At the DFT-r2SCAN level, post-perovskite PtCaO$_3$ shows a gap slope with pressure of 11.2 meV/GPa, a calculated gap slope with log volume of -1.89 eV, a calculated least direct gap slope with log volume of -1.81 eV and a hydrostatic bulk modulus of 168 GPa.
According to DFT-r2SCAN, SrSe2O5 (P-1) has a gap slope with pressure of -14.8 meV/GPa, a calculated gap slope with log volume of 0.47 eV, a calculated least direct gap slope with log volume of 0.16 eV and a hydrostatic bulk modulus of 32.0 GPa.